Sodium incorporated on the hafnium sublattice in HfGeO4 (hafnium germanate) [C2/c, #15] (site fraction 1/4) was studied in HSE, where its substitution energy E_sub equals 13.3 eV.

Selenium incorporated on the indium sublattice in wolframite-type indium orthovanadate [P2/c, #13] (site fraction 1/8) was studied in HSE (remark: doubtful: the cell isn't fully relaxed), where its calculated maximum bandgap in the neighbourhood of the Fermi energy equals 2.400 eV, its calculated electronic gap between occupied and empty levels equals 2.400 eV, its net spin magnetic moment per cell equals 1 μB and its largest single-site spin moment (m_max) equals 0.799 μB.